{"compound": "cubic MoNa₂O₄", "method": "r2SCAN", "STH binding energy [eV]": 0.64, "single-particle level of the hole polaron measured from the VBM [eV]": 1.62}
{"compound": "NaK₂SbO₄", "space_group": "P2/c", "method": "HSE06", "computed smallest valence-to-conduction band separation at the same k-point [eV]": 4.08}